HfZrAlAsTe<sub>2</sub> (#25), 1 + 1 superlattice by PBE => average distance from Hf to its 8 nearest neighbors 2.912 Å